Calculated properties

Q: What does DFT-HSE06 give for Fe interstitial migration in α-quartz SiO2 (charge state +1, unpaired electrons: 3)?
A: The migration energy barrier along the [0 0 1] direction is 0.13 eV.

Q: What does DFT-HSE06 give for Sb interstitial migration in bixbyite Y2O3 (charge state -1)?
A: The Em (3D) is 1.57 eV.

Task: estimate the DFT-r2SCAN result for F interstitial migration in θ-Al2O3 (charge state -1) (remark: this method missed its lab check).
Answer: diffusion barrier along [0 1 0] 0.69 eV

Q: What does RPA+ on r2SCAN's orbitals give for Sb interstitial migration in monoclinic ZrO2 (charge state +5) (remark: r2SCAN's barrier changed by -0.31 eV from the smaller supercell to the larger, so it may not be converged in the cell's size; this method missed its lab check)?
A: The diffusion barrier along [1 0 1] is 2.42 eV.

Q: What does RPA+ on HSE06's orbitals give for Si interstitial migration in zincblende GaAs (charge state 0)?
A: The Em (3D) is 0.85 eV.

Task: estimate the RPA+ on r2SCAN's orbitals result for Zr interstitial migration in 4H-SiC (charge state +4) (remark: this method missed its lab check).
Answer: activation energy for migration in the (0 0 1) plane 2.00 eV

Q: What does DFT-HSE06 give for Ni interstitial migration in diamond-cubic Ge (charge state 0)?
A: The Em (3D) is 0.31 eV.

Task: estimate the HSE06 on a learned potential's paths result for Te interstitial migration in ordered Hg0.5Cd0.5Te in P-4m2 (path: the easiest).
Answer: E_mig 0.02 eV

Q: What does DFT-r2SCAN give for Ni interstitial migration in zincblende ZnSe (charge state 0) (remark: this method missed its lab check)?
A: The Em (3D) is 0.49 eV.

Q: What does DFT-r2SCAN give for migration of the S_O–V_O pair in wurtzite ZnO (charge state 0) (remark: In r2SCAN, at the highest saddle, a mostly filled level lies 0.18 eV above the host's conduction edge, so with that method's gap the defect may not hold this charge there; this method missed its lab check)?
A: The activation energy for migration in the (0 0 1) plane is 2.69 eV.

Task: estimate the RPA+ on r2SCAN's orbitals result for Ti interstitial migration in zincblende ZnS (charge state +2, unpaired electrons: 2) (remark: this method missed its lab check).
Answer: Em (3D) 1.26 eV

Task: estimate the DFT-HSE06 result for C interstitial migration in zincblende BAs (charge state 0, unpaired electrons: 2) (remark: If the spin changes on the way, to 0 unpaired electrons, the barrier in r2SCAN could be as low as 0.84 eV; If the spin changes on the way, to 0 unpaired electrons, the barrier in HSE06 could be as low as 0.78 eV).
Answer: Em (3D) 1.05 eV